DFT results

When Cu2CdGeS4 (Pmn21) is measured, the band gap is 2.05 eV (orthorhombic). wurtzite-stannite Cu2CdGeS4 [Pmn21] was studied in DD-RSH-CAM with spin-orbit coupling, where its calculated band gap equals 2.21 eV.
Experiment gives Ti2O3 (R-3c) a band gap of 0.1 eV. Within hybrid DFT (HSE06), tistarite (titanium(III) oxide) is found to have a calculated band gap of 0.42 eV.
Ca₅Ge₂N₆ [C2/c, no. 15] was studied in hybrid DFT (HSE06), where its calculated band gap equals 3.19 eV.
Sr₁₄Nb₆O₂₉ [P1, no. 1] was studied in hybrid DFT (HSE06), where its calculated band gap equals 5.21 eV.
In experiments on Ag (phase not stated), the band gap is 0 eV (a metal, no gap). silver [Pm3̄m, no. 221] (non-spin-polarized) was studied in DFT (r2SCAN), where its calculated band gap equals 0.00 eV.
Within hybrid DFT (HSE06), LaPr₃Ga₄O₁₂ [Pm, no. 6] (remark: 4f levels left out) is found to have a calculated band gap of 5.49 eV.
WGe [P213] was studied in DFT (r2SCAN), where its calculated band gap equals 0.00 eV.
Mn₂Fe₃Al₃ [Cm, no. 8] was studied in DFT (r2SCAN), where its calculated band gap equals 0.00 eV.